First-principles data

r2SCAN (VASP) gives Fe on In's site at the coherent twin boundary on (111) in InP [F-43m] (a rotation twin, charge 0) (remark: not checked against measurements; no larger than its uncertainty) a change in the fault energy per 1% of sites (of the In sites, estimated for a dilute random solution) of -0.2 mJ/m².
r²SCAN predicts that V substituting for Hf at the I2 intrinsic stacking fault on (0001) in hafnium [P63/mmc] (remark: this method missed its lab check) has a change in the fault energy per 1% of sites (estimated for a dilute random solution) of -7.2 mJ/m².
r2SCAN (VASP) predicts that boron on a gallium site at a coherent twin boundary (CTB) on (111) in gallium phosphide [F-43m] (rotational twin, defect charge q = 0) (remark: not checked against measurements; no larger than its uncertainty) has a change in the fault energy per 1% of sites (of the Ga sites, estimated for a dilute random solution) of 0.0 mJ/m².